{"compound": "Fe2CoNi8", "space_group": "C2/m", "method": "SevenNet-l3i5 (machine-learned potential)", "Voigt–Reuss–Hill shear modulus [GPa]": 77.29, "VRH Young's modulus [GPa]": 201.2, "Poisson's ratio (Voigt–Reuss–Hill average)": 0.301, "polycrystalline longitudinal sound velocity [km s⁻¹]": 5.533, "isotropic aggregate V_S [km s⁻¹]": 2.950, "Debye temperature Θ_D from the average sound velocity [K]": 442.8}
{"compound": "ScSeF", "space_group": "P63mc", "method": "PET-MAD-S 1.6 (machine-learned potential)", "Voigt–Reuss–Hill shear modulus [GPa]": 45.50, "VRH Young's modulus [GPa]": 114.6, "elastic constant C11 [GPa]": 144.0, "elastic constant C12 [GPa]": 55.73, "elastic constant C13 [GPa]": 43.23, "elastic constant C33 [GPa]": 144.4}
{"compound": "In5 La4 Se13", "space_group": "Pbam, orthorhombic", "method": "SevenNet-0 (machine-learned potential)", "Voigt–Reuss–Hill shear modulus [GPa]": 16.34, "VRH Young's modulus [GPa]": 44.19, "Poisson's ratio (Voigt–Reuss–Hill average)": 0.352, "polycrystalline longitudinal sound velocity [km s⁻¹]": 3.500, "isotropic aggregate V_S [km s⁻¹]": 1.671, "Debye temperature Θ_D from the average sound velocity [K]": 184.7}
{"compound": "Fe1 Mn2 Sn3", "space_group": "Cmmm, orthorhombic", "method": "PET-OMat-S (machine-learned potential)", "Voigt–Reuss–Hill shear modulus [GPa]": 59.39, "VRH Young's modulus [GPa]": 140.9, "Poisson's ratio (Voigt–Reuss–Hill average)": 0.186, "polycrystalline longitudinal sound velocity [km s⁻¹]": 4.449, "isotropic aggregate V_S [km s⁻¹]": 2.763, "Debye temperature Θ_D from the average sound velocity [K]": 342.4}
{"compound": "face-centered cubic Rn", "system": "fcc (A1) input geometry", "method": "DFT-LDA", "Voigt–Reuss–Hill shear modulus [GPa]": 3.28, "VRH Young's modulus [GPa]": 8.45, "elastic constant C11 [GPa]": 9.31, "elastic constant C12 [GPa]": 5.37, "elastic constant C44 [GPa]": 4.61}
{"compound": "S1 Te1 Zn2", "space_group": "I-42d, tetragonal", "method": "r2SCAN meta-GGA", "Voigt–Reuss–Hill shear modulus [GPa]": 30.09, "VRH Young's modulus [GPa]": 77.69, "elastic constant C11 [GPa]": 87.15, "elastic constant C12 [GPa]": 48.65, "elastic constant C13 [GPa]": 49.74}
{"compound": "Au1 In3 Rh4", "space_group": "P4/mmm, tetragonal", "method": "PET-OMat-S (machine-learned potential)", "Voigt–Reuss–Hill shear modulus [GPa]": 56.21, "VRH Young's modulus [GPa]": 150.3, "elastic constant C11 [GPa]": 249.2, "elastic constant C12 [GPa]": 78.69, "elastic constant C13 [GPa]": 132.6, "elastic constant C33 [GPa]": 193.9}
{"compound": "Cd4 S2 Se1 Te1", "space_group": "R3m, rhombohedral", "method": "PET-OMat-S (machine-learned potential)", "Voigt–Reuss–Hill shear modulus [GPa]": 25.75, "VRH Young's modulus [GPa]": 67.58, "elastic constant C11 [GPa]": 91.49, "elastic constant C12 [GPa]": 43.48, "elastic constant C13 [GPa]": 43.77, "elastic constant C33 [GPa]": 95.42}
{"compound": "P4 Sb1 Y5", "space_group": "R-3m, rhombohedral", "method": "PET-OMAD-S (machine-learned potential)", "Voigt–Reuss–Hill shear modulus [GPa]": 52.19, "VRH Young's modulus [GPa]": 129.0, "elastic constant C11 [GPa]": 144.4, "elastic constant C12 [GPa]": 41.07, "elastic constant C13 [GPa]": 56.42, "elastic constant C33 [GPa]": 135.0}
{"compound": "B2 Mg1 O4", "space_group": "I4/m, tetragonal", "method": "SevenNet-l3i5 (machine-learned potential)", "Voigt–Reuss–Hill shear modulus [GPa]": 48.40, "VRH Young's modulus [GPa]": 108.5, "elastic constant C11 [GPa]": 120.5, "elastic constant C12 [GPa]": -46.90, "elastic constant C13 [GPa]": 4.79, "elastic constant C33 [GPa]": 382.1}
{"compound": "S2 Si1", "space_group": "C2/m, monoclinic", "method": "SOGGA", "Voigt–Reuss–Hill shear modulus [GPa]": 53.16, "VRH Young's modulus [GPa]": 129.3, "Poisson's ratio (Voigt–Reuss–Hill average)": 0.216, "polycrystalline longitudinal sound velocity [km s⁻¹]": 6.899, "isotropic aggregate V_S [km s⁻¹]": 4.153}
{"compound": "Ni4 Sc3 Zn2", "space_group": "C2/m, monoclinic", "system": "lattice parameters set to Sc3Pd4Zn2 values", "method": "PET-OMat-S (machine-learned potential)", "Voigt–Reuss–Hill shear modulus [GPa]": 21.83, "VRH Young's modulus [GPa]": 55.81, "Poisson's ratio (Voigt–Reuss–Hill average)": 0.278, "polycrystalline longitudinal sound velocity [km s⁻¹]": 3.649, "isotropic aggregate V_S [km s⁻¹]": 2.022, "Debye temperature Θ_D from the average sound velocity [K]": 259.3}
{"compound": "As2 Ga3 In1 P1 Sb1", "space_group": "P1, triclinic", "method": "PET-OMAD-S (machine-learned potential)", "Voigt–Reuss–Hill shear modulus [GPa]": 32.24, "VRH Young's modulus [GPa]": 81.93, "Poisson's ratio (Voigt–Reuss–Hill average)": 0.270, "theoretical Vickers hardness (H_v, empirical model) [GPa]": 4.869, "polycrystalline longitudinal sound velocity [km s⁻¹]": 4.406, "isotropic aggregate V_S [km s⁻¹]": 2.472}
{"compound": "Ag2 Al8 Ni2 Ru1 W3", "space_group": "Fmmm, orthorhombic", "system": "lattice parameters set to RuW3Ni2Cu2Al8 values", "method": "MACE-MPA-0 (machine-learned potential)", "Voigt–Reuss–Hill shear modulus [GPa]": 62.79, "VRH Young's modulus [GPa]": 172.1, "Poisson's ratio (Voigt–Reuss–Hill average)": 0.370, "polycrystalline longitudinal sound velocity [km s⁻¹]": 5.794, "isotropic aggregate V_S [km s⁻¹]": 2.630, "Debye temperature Θ_D from the average sound velocity [K]": 368.6}
{"compound": "La1 Nb1 O6 Zr1", "space_group": "P-31c, trigonal", "method": "DFT (PBEsol)", "Voigt–Reuss–Hill shear modulus [GPa]": 54.38, "VRH Young's modulus [GPa]": 144.3, "elastic constant C11 [GPa]": 269.9, "elastic constant C12 [GPa]": 140.7, "elastic constant C13 [GPa]": 94.07}
{"compound": "IrPdGe2Si2", "space_group": "R-3m", "method": "MACE-MPA-0 (machine-learned potential)", "Voigt–Reuss–Hill shear modulus [GPa]": 16.82, "VRH Young's modulus [GPa]": 48.50, "elastic constant C11 [GPa]": 165.3, "elastic constant C12 [GPa]": 135.0, "elastic constant C13 [GPa]": 121.5, "elastic constant C33 [GPa]": 161.6}
{"compound": "Hf6 Si1 W1", "space_group": "Pm-3, cubic", "method": "PET-OMAD-S (machine-learned potential)", "Voigt–Reuss–Hill shear modulus [GPa]": 45.10, "VRH Young's modulus [GPa]": 120.2, "elastic constant C11 [GPa]": 190.4, "elastic constant C12 [GPa]": 85.01, "elastic constant C44 [GPa]": 40.66, "Poisson's ratio (Voigt–Reuss–Hill average)": 0.333}
{"compound": "Fe4 Ni1 Pt3", "space_group": "Pmmm, orthorhombic", "method": "EAM (force field)", "Voigt–Reuss–Hill shear modulus [GPa]": 46.91, "VRH Young's modulus [GPa]": 129.7, "Poisson's ratio (Voigt–Reuss–Hill average)": 0.383, "polycrystalline longitudinal sound velocity [km s⁻¹]": 4.105, "isotropic aggregate V_S [km s⁻¹]": 1.789, "Debye temperature Θ_D from the average sound velocity [K]": 260.7}
{"compound": "Cd5 Se4 Te1", "space_group": "I4/mmm, tetragonal", "method": "MACE-MPA-0 (machine-learned potential)", "Voigt–Reuss–Hill shear modulus [GPa]": 22.89, "VRH Young's modulus [GPa]": 59.50, "elastic constant C11 [GPa]": 79.28, "elastic constant C12 [GPa]": 36.30, "elastic constant C13 [GPa]": 32.45, "elastic constant C33 [GPa]": 84.04}
{"compound": "As2 Cs4 Mg1", "space_group": "R-3m, rhombohedral", "method": "SevenNet-0 (machine-learned potential)", "Voigt–Reuss–Hill shear modulus [GPa]": 3.69, "VRH Young's modulus [GPa]": 9.64, "elastic constant C11 [GPa]": 13.35, "elastic constant C12 [GPa]": 5.82, "elastic constant C13 [GPa]": 5.17, "elastic constant C33 [GPa]": 16.25}
{"compound": "As2 Ba1 Nb1", "space_group": "P63/mmc, hexagonal", "method": "SevenNet-l3i5 (machine-learned potential)", "Voigt–Reuss–Hill shear modulus [GPa]": 24.52, "VRH Young's modulus [GPa]": 65.09, "elastic constant C11 [GPa]": 77.24, "elastic constant C12 [GPa]": 43.52, "elastic constant C13 [GPa]": 59.79, "elastic constant C33 [GPa]": 106.8}
{"compound": "C1 Hf2 In2", "space_group": "R-3m, rhombohedral", "method": "PET-OMAD-S (machine-learned potential)", "Voigt–Reuss–Hill shear modulus [GPa]": 51.42, "VRH Young's modulus [GPa]": 132.3, "elastic constant C11 [GPa]": 194.5, "elastic constant C12 [GPa]": 53.25, "elastic constant C13 [GPa]": 50.67, "elastic constant C33 [GPa]": 234.9}
{"compound": "Br1 Cd1 Cl2 Rb1", "space_group": "P4/mmm, tetragonal", "system": "lattice parameters set to CsCdCl2Br values", "method": "DFT (PBEsol)", "Voigt–Reuss–Hill shear modulus [GPa]": 13.23, "VRH Young's modulus [GPa]": 34.66, "elastic constant C11 [GPa]": 56.04, "elastic constant C12 [GPa]": 18.51, "elastic constant C13 [GPa]": 17.01}
{"compound": "Cd1 Cu2 Sc3", "space_group": "P4/mmm, tetragonal", "method": "PET-OMAD-S (machine-learned potential)", "Voigt–Reuss–Hill shear modulus [GPa]": 39.20, "VRH Young's modulus [GPa]": 101.3, "elastic constant C11 [GPa]": 117.0, "elastic constant C12 [GPa]": 62.24, "elastic constant C13 [GPa]": 65.58, "elastic constant C33 [GPa]": 112.0}
{"compound": "N1 Np1", "space_group": "Fm-3m, cubic", "method": "r2SCAN meta-GGA", "remark": "doubtful", "Voigt–Reuss–Hill shear modulus [GPa]": 49.91, "VRH Young's modulus [GPa]": 136.9, "elastic constant C11 [GPa]": 316.5, "elastic constant C12 [GPa]": 107.3, "elastic constant C44 [GPa]": 28.89, "Poisson's ratio (Voigt–Reuss–Hill average)": 0.371}
{"compound": "Cu6 O8 Sn1", "space_group": "Fm-3m, cubic", "method": "MACE-MPA-0 (machine-learned potential)", "Voigt–Reuss–Hill shear modulus [GPa]": 31.36, "VRH Young's modulus [GPa]": 86.88, "elastic constant C11 [GPa]": 176.2, "elastic constant C12 [GPa]": 101.2, "elastic constant C44 [GPa]": 27.83, "Poisson's ratio (Voigt–Reuss–Hill average)": 0.385}
{"compound": "Ni1 Sc3 Zn2", "space_group": "P4/mmm, tetragonal", "method": "PET-OMat-S (machine-learned potential)", "Voigt–Reuss–Hill shear modulus [GPa]": 38.93, "VRH Young's modulus [GPa]": 100.5, "elastic constant C11 [GPa]": 122.3, "elastic constant C12 [GPa]": 57.45, "elastic constant C13 [GPa]": 65.19, "elastic constant C33 [GPa]": 103.3}
{"compound": "Au2Cu3NiBi2", "space_group": "Amm2", "method": "MACE-MPA-0 (machine-learned potential)", "Voigt–Reuss–Hill shear modulus [GPa]": 18.86, "VRH Young's modulus [GPa]": 52.59, "Poisson's ratio (Voigt–Reuss–Hill average)": 0.394, "polycrystalline longitudinal sound velocity [km s⁻¹]": 2.987, "isotropic aggregate V_S [km s⁻¹]": 1.250, "Debye temperature Θ_D from the average sound velocity [K]": 159.9}
{"compound": "Fe1 La1", "space_group": "Cmcm, orthorhombic", "method": "MACE-MPA-0 (machine-learned potential)", "Voigt–Reuss–Hill shear modulus [GPa]": 15.52, "VRH Young's modulus [GPa]": 40.24, "Poisson's ratio (Voigt–Reuss–Hill average)": 0.296, "polycrystalline longitudinal sound velocity [km s⁻¹]": 2.825, "isotropic aggregate V_S [km s⁻¹]": 1.519, "Debye temperature Θ_D from the average sound velocity [K]": 174.9}
{"compound": "Cu1 Ni1", "space_group": "Pmma, orthorhombic", "method": "SevenNet-l3i5 (machine-learned potential)", "Voigt–Reuss–Hill shear modulus [GPa]": 55.00, "VRH Young's modulus [GPa]": 147.5, "Poisson's ratio (Voigt–Reuss–Hill average)": 0.341, "polycrystalline longitudinal sound velocity [km s⁻¹]": 5.031, "isotropic aggregate V_S [km s⁻¹]": 2.472, "Debye temperature Θ_D from the average sound velocity [K]": 368.5, "measured": "Cu0.5Ni0.5 (alloy, Fm-3m): Young's modulus 200 GPa (film, homogeneous annealed foil, (111) texture, in-plane, microtensile test)"}
{"compound": "As1 Cu1 K2 P1 Rb3", "space_group": "R-3m, rhombohedral", "system": "100% unlike-species pairs, R-3m ordering", "method": "PET-MAD-S 1.6 (machine-learned potential)", "Voigt–Reuss–Hill shear modulus [GPa]": 9.59, "VRH Young's modulus [GPa]": 24.82, "highest Γ-point phonon frequency of the simulation cell [cm-1]": 331.1, "total energy with respect to the R3m-ordered phase [meV per atom]": -0.088, "Poisson's ratio (Voigt–Reuss–Hill average)": 0.294, "polycrystalline longitudinal sound velocity [km s⁻¹]": 3.150}
{"compound": "As2 Cs1 Na5", "space_group": "Immm, orthorhombic", "method": "DFT (PBEsol)", "Voigt–Reuss–Hill shear modulus [GPa]": 6.59, "VRH Young's modulus [GPa]": 17.28, "Poisson's ratio (Voigt–Reuss–Hill average)": 0.311, "polycrystalline longitudinal sound velocity [km s⁻¹]": 3.067, "isotropic aggregate V_S [km s⁻¹]": 1.606, "Debye temperature Θ_D from the average sound velocity [K]": 167.9}